Q: What does HSE06 hybrid DFT give for Nb2Mo3Si10(010) (space group No. 69) (film thickness 8.0 Å)?
A: The work function Φ is 4.34 eV.

Task: estimate the vdW-DF-cx result for In3Ga2P2As3 (space group No. 5).
Answer: calculated band gap 0.24 eV

Task: estimate the DFT (PBEsol) result for Mg substituting for Bi in Bi2OS2 (space group Ibam) (1 in 12).
Answer: lattice constant a 6.775 angstrom, lattice constant b 10.79 angstrom, lattice parameter c 5.649 angstrom, mean dopant-site bond length (CN = 2) 2.048 angstrom and per-atom volume change ΔV/V_0 -2.760 %

Q: What does DFT (PBEsol) give for ErNi2Ge2(100) (space group No. 139) (film thickness 4.0 Å)?
A: The calculated band gap is 0.00 eV.

Task: estimate the optB88-vdW result for Ga on the Cd site in Pt5CdP (space group No. 123) (1/4 substitution).
Answer: electronic density of states near the Fermi level (within about 0.4 eV) 0.391 states/eV per atom

Task: estimate the r2SCAN meta-GGA result for CaBiS2Cl (space group C2/m).
Answer: average volume per atom 26.8 Å³/atom

Task: estimate the SevenNet-0 (machine-learned potential) result for SrZnO2 (space group No. 63).
Answer: formation energy from the elements -2.11 eV atom⁻¹

Task: estimate the DFT (PBEsol) result for C on the O site (3-fold site) in GdTaO4 (space group No. 13) (6.25% C substitution).
Answer: lattice constant a 5.156 angstrom, lattice constant b 5.473 angstrom, lattice parameter c 5.322 angstrom, mean dopant–nearest-neighbour distance 2.124 angstrom and per-atom volume change ΔV/V_0 0.175 %

Task: estimate the HSE06 hybrid DFT result for FeCoPt2 (space group No. 8).
Answer: electronic density of states near the Fermi level (within about 0.2 eV) 0.359 states/eV per atom, electron spin polarization in an energy window around E_F -36.67 % and largest single-site spin moment (m_max) 3.475 Bohr magnetons

Task: estimate the r2SCAN meta-GGA result for LaAgInGa (space group No. 216).
Answer: average volume per atom 23.2 Å³/atom

Task: estimate the r2SCAN meta-GGA result for full-Heusler FeCo2Ga(110) (film thickness 8.0 Å) (remark: doubtful).
Answer: electron spin polarization in an energy window around E_F -30.07 %

Q: What does DFT (PBEsol) give for a neutral O interstitial in Rh2MoO6 (space group P42/mnm) (36-atom cell, from the pure elements)?
A: The defect formation energy is 2.22 eV.

Q: What does PET-OMAD-S (machine-learned potential) give for Ag on the Tl site in Li2Tl (space group No. 63) (1/12 substitution)?
A: The substitution energy is 0.43 eV.

Task: estimate the r2SCAN meta-GGA result for a neutral missing I atom in Ca2NI (space group No. 194) (32-atom supercell).
Answer: mean outward displacement of first-shell atoms from the defect site -0.032 angstrom and largest host-atom relaxation distance 0.032 angstrom

Q: What does DFT-LDA give for Sc3AsTe3 (space group No. 11)?
A: The calculated band gap is 0.00 eV.

Task: estimate the Hartree-Fock result for Fe on the Mn site (site 2 of 2) in MnBi2S4 (space group No. 2) (1/4 substitution) (remark: not the ground state).
Answer: total magnetic moment per cell 19 Bohr magnetons and largest single-site spin moment (m_max) 4.719 Bohr magnetons